Simulation summary

Q: What does r²SCAN ΔSCF on r²SCAN+rVV10 geometries give for a B atom (bonded to 4 H and B; 2.5 Å above the adsorbate-free surface's top heavy atom) of intact adsorbed B2H6 on Mo(110) with one threefold-site O atom per two top-layer Mo atoms (2×1 periodicity) (coverage 0.89 per nm²) (remark: its lab check passed, but had no case like this; at best metastable, as a reacted form is lower)?
A: The B 1s core-electron binding energy (CEBE) from E_F on a scale anchored to one measured line is 189.88 eV.

Task: estimate the DFT (LDA) result for wurtzite Al0.75Sc0.25N with Y on 16.7% of the cation sites ((0001) film at 0% biaxial strain, one quasi-random Al28Sc12Y8N48 cell, uniform polarization reversal through the layered hexagonal structure) (remark: not checked against measurements).
Answer: barrier height for polarization switching 187.8 meV per formula unit and ΔE between final and initial polarization states, E_final − E_initial, with dopants kept on their original sites -1.1 meV per formula unit

Task: estimate the r²SCAN ΔSCF result for the C_N–C_Si center in β-Si₃N₄ in P6₃/m (charge +1, on the N site with 3 Si at 1.73 Å, atom: C with 1 C at 1.68 Å, 1 N at 1.82 Å and 2 Si at 1.93 Å, part of the defect) (remark: such values missed their lab check).
Answer: C 1s binding energy minus that of carbon substituting for silicon in charge state 0 -3.72 eV, initial-state term of ΔE_B(C 1s) (reference: C on the Si site, defect charge 0) -3.16 eV and final-state screening term in ΔE_B(C 1s) relative to C_Si(q = 0) -0.56 eV

Q: What does DFT-r2SCAN give for a Ga atom (bonded to 4 O; 3.41 Å from the defect) at interstitial H (charge -1; as H on metal; nearest metals Zn at 1.6 Å, Zn at 1.8 Å, Zn at 2.8 Å, Zn at 3.2 Å and Ga at 3.3 Å) in amorphous gallium zinc oxide with an atomic Ga:Zn ratio of 1:2 (remark: not checked against measurements; a learned potential made the glass; usually not the lowest form at this charge; includes a lasting rearrangement of the glass; without the cell's charged background, about 0.2 eV higher per unit of positive charge; with the core hole its sign may differ)?
A: The Ga 1s binding energy shift in the initial-state approximation, relative to the Ga mean in the pristine film is -0.16 eV and the change in the atom's initial-state Ga 1s binding energy on introducing the defect is -0.07 eV.